First-principles data

Au<sub>2</sub>RaS<sub>2</sub>(103) surface in I4<sub>1</sub>/amd, tetragonal by r2SCAN => VBM depth below vacuum 4.71 eV